DFT results

formula & space group & system & method & remark & result \\
\hline
RhScLi$_{2}$O$_{4}$ & P2/m, no. 10 & - & DFT-r2SCAN & - & formation energy -2.4 eV/atom \\
Ba2Ni3 & P-3m1 & - & DFT-PBEsol & - & bulk modulus 31 GPa \\
Sc2AlN3 & P-3m1 & -0.5% biaxial strain in the (0001) plane & SCAN & - & energy relative to the unstrained cell 1.034 meV/atom; mean in-plane stress, positive in tension -2.902 GPa \\
Ti4TaCo3 & P4/mmm & +1.6% uniaxial strain along [110] & DFT-PBEsol & without LO-TO splitting & highest zone-center phonon 325 cm-1 \\